DFT results

Crystal; Symmetry; Method; L* value; a*; Yellowness (b*); C* (CIELAB color)
intermetallic YAgGa3; I-4m2; r2SCAN; 78; -1; -2; 2